rock-salt MgO was studied in DD-r2SCANH, where its computed bandgap energy equals 8.5 eV. In the lab, it shows a band gap of 7.67 eV (ground-state structure, not zinc-blende; at Γ).